DFT results

We ran rev-vdW-DF2 on CH3CH2CC adsorbed on the Co/Si termination of CoSi2(110) and found that its net QTAIM charge on the adsorbate is -1.44 e, its ΔΦ_ads at an area of 1.21 nm² per adsorbate is -0.40 eV and its top harmonic vibrational frequency of the adsorbed species is 3017 cm^-1.